Computed values

LDA predicts that the (0 0 1) facet of intermetallic Ti$_2$Ga (Cmcm, No. 63) (9.1 Å thick film) has a calculated band gap E$_g$ of 0.0 eV.
HSE06 gives Al4NP2As (Pmm2) a calculated band gap E$_g$ of 1.5 eV.
LDA gives CsTlCu$_2$Cl$_4$ (cesium thallium copper chloride) (I222, No. 23) a calculated band gap E$_g$ of 3.0 eV.
Experiment gives bulk NiAl (CsCl structure, Pm-3m) a band gap of 0 eV (metallic, no gap). LDA gives the (11-20) facet of intermetallic NiAl (P3m1, No. 156) (5.4 Å thick film) a calculated band gap E$_g$ of 0.0 eV.
HSE06 predicts that ordered Cd$_{0.5}$Hg$_{0.5}$S$_{0.75}$Se$_{0.25}$ (Pm, No. 6) has a calculated band gap E$_g$ of 0.9 eV.
Experiment gives bulk TaPt (phase not stated) a band gap of 0 eV (a metal, no gap). PBEsol gives the (1 0 0) facet of intermetallic TaPt (Pmma, No. 51) (11.5 Å thick film) a calculated band gap E$_g$ of 0.0 eV.
HSE06 gives ordered AgFeRh$_4$Al$_{0.5}$Ga$_{1.5}$ (I4/mmm, No. 139) a calculated band gap E$_g$ of 0.0 eV.
HISS gives VRh4Pt4 (I4/mmm) a calculated band gap E$_g$ of 0.0 eV.